The removal of one surface atom as SiF(g) on HF-covered 4H-SiC(112̄0) (0.9 HF per nm², starting from the bare surface) (cell area 1.07 nm²) was studied in RPBE//r2SCAN+rVV10 (remark: not checked against measurements; an upper bound), where its energy cost of removal at the easiest site found, with any ligands abstracted from the surface equals 7.63 eV. Within r2SCAN+rVV10, the removal of one surface atom as SiCl3(g) on Si0.5Ge0.5(100)-(2×1), with one H on each dimer atom, after adsorbing 3.3 HCl per nm² (1.23 nm² cell) (remark: not checked against measurements; a rebuilt layer, which a real surface needn't reach; an upper bound; one random arrangement of the alloy) is found to have an energy cost of removal at the easiest site found, with any ligands abstracted from the surface of 2.95 eV. The removal of one surface atom as NH3(g) on β-Si₃N₄(0001) bearing 6.0 OH and 6.0 NH per nm², following the adsorption of 5.3 HF per nm² (cell area 1.50 nm²) was studied in r2SCAN+rVV10 (remark: not checked against measurements; a rebuilt layer, which a real surface needn't reach; an upper bound; the starting surface has a lower form), where its energy cost of removal at the easiest site found, with any ligands abstracted from the surface equals 0.58 eV. Within RPBE//r2SCAN+rVV10, the removal of one surface atom as Ge(g) on 0.7 O per nm² adsorbed on fully H-capped Ge(110) (one H on every topmost Ge) (cell area 1.36 nm²) (remark: not checked against measurements; an upper bound) is found to have an energy cost of removal at the easiest site found, with any ligands abstracted from the surface of 5.19 eV.